r2SCAN+rVV10 gives Cr₂Mn (space group P-3m1) a V/N of 13.6 Å3/atom. r2SCAN+rVV10 gives TeS (space group P3221) (no spin) a V/N of 28.6 Å3/atom.